Calculated properties

Q: What does MACE-MPA-0 (machine-learned potential) give for Ga₄AlP₅ in R3m?
A: The softest optical mode frequency at q = 0 (negative if unstable) is 54.58 cm⁻¹.

Task: estimate the PET-MAD-S 1.6 (machine-learned potential) result for La4BiSb in I4mm.
Answer: softest optical mode frequency at q = 0 (negative if unstable) -59.84 cm⁻¹

Q: What does DFT (PBEsol) give for Ga₂AlPAs₂ in Cm?
A: The softest optical mode frequency at q = 0 (negative if unstable) is 82.00 cm⁻¹.

Task: estimate the PET-OMat-S (machine-learned potential) result for BaMg₂Tl in Fm3̄m.
Answer: softest optical mode frequency at q = 0 (negative if unstable) 62.24 cm⁻¹

Q: What does EAM (force field) give for CoAg₂Cu in C2/m?
A: The softest optical mode frequency at q = 0 (negative if unstable) is 92.86 cm⁻¹.

Q: What does Stillinger-Weber (force field) give for HgZn₅Te₆ in Cm?
A: The softest optical mode frequency at q = 0 (negative if unstable) is 53.31 cm⁻¹.

Q: What does DFT (PBEsol) give for Ga₅PAs₄ in R3m?
A: The softest optical mode frequency at q = 0 (negative if unstable) is 44.11 cm⁻¹.

Q: What does PET-OMat-S (machine-learned potential) give for Ni2Cu5 in C2/m?
A: The softest optical mode frequency at q = 0 (negative if unstable) is 114.2 cm⁻¹.

Task: estimate the SevenNet-l3i5 (machine-learned potential) result for CrNi₃ in P6̄m2.
Answer: softest optical mode frequency at q = 0 (negative if unstable) 93.07 cm⁻¹

Task: estimate the PET-OMat-S (machine-learned potential) result for Nb₃V in Pmma.
Answer: softest optical mode frequency at q = 0 (negative if unstable) 65.26 cm⁻¹

Q: What does PET-OMat-S (machine-learned potential) give for TaSiC₂ in R3m?
A: The softest optical mode frequency at q = 0 (negative if unstable) is 143.6 cm⁻¹.

Task: estimate the SevenNet-0 (machine-learned potential) result for FeNiGeSi in P2₁.
Answer: softest optical mode frequency at q = 0 (negative if unstable) 97.24 cm⁻¹